{"formula": "β-Si3N4(0001) with NH2 and NH coverages of 6.0 and 6.0 nm⁻²", "case": "gain peak (mostly the symmetric N-H stretch of weakly hydrogen-bonded NH2 bonded to Si) in the infrared difference spectrum (after less before, reacting groups only, field normal to the surface, 20 cm-1 line width) of the step N-H* + Ru(EtCp)(dmpd) → N-Ru(EtCp)* + Hdmpd (dmpd = 2,4-dimethylpentadienyl), 1.5 nm² cell", "xc": "r2SCAN+rVV10", "remark": "not checked against measurements; the product may have lower forms", "ΔIIR gained per cell (equal-height single line) [km/mol]": 20}
{"formula": "hydroxylated (101) face of α-cristobalite SiO2 with 4.9 OH nm⁻² present as single silanols", "case": "gain peak (mostly the O-H stretch of weakly hydrogen-bonded OH bonded to Si; the 3rd highest in wavenumber of 3 such) in the infrared difference spectrum (after less before, reacting groups only, field normal to the surface, 20 cm-1 line width) of the step Zr-O-H* + HfCl4 → Zr-O-HfCl3* + HCl (earlier: ZrCl4 binds at O-H and loses Cl as HCl, then H2O replaces the grafted group's Cl with OH, releasing HCl (three times)), 1.6 nm² cell", "xc": "r2SCAN+rVV10", "remark": "not checked against measurements; the product may have lower forms", "ΔIIR gained per cell (equal-height single line) [km/mol]": 160}
{"formula": "bare MgO(100)", "case": "gain peak (mostly the rock of CH3 bonded to N; the higher in wavenumber of 2 such) in the infrared difference spectrum (after less before, reacting groups only, field normal to the surface, 20 cm-1 line width) of the step SiMe3(NMe2) → SiMe3* + NMe2*, 1.4 nm² cell", "xc": "r2SCAN+rVV10", "remark": "not checked against measurements; the product may have lower forms", "ΔIIR gained per cell (equal-height single line) [km/mol]": 5.2}